Calculated properties

1. CuAl4 (C2/m), at 10 GPa: LDA D(E) averaged from about 0.2 eV below to about 0.2 eV above EF 0.352 states/eV per atom
2. AgCu2Ga (P4/mmm), +3% biaxial strain in the (001) plane: r2SCAN D(E) averaged from about 0.2 eV below to about 0.2 eV above EF 0.266 states/eV per atom, mean magnitude of the group velocity on the Fermi surface 10.96 10⁵ m/s, avg. in-plane stress (+ = tension) 1.430 GPa
3. MoRe3 (Pmm2): revPBE D(E) averaged from about 0.2 eV below to about 0.2 eV above EF 1.042 states/eV per atom, mean magnitude of the group velocity on the Fermi surface 4.077 10⁵ m/s
4. bcc K: PBE D(E) averaged from about 0.2 eV below to about 0.2 eV above EF 0.746 states/eV per atom, mean magnitude of the group velocity on the Fermi surface 8.349 10⁵ m/s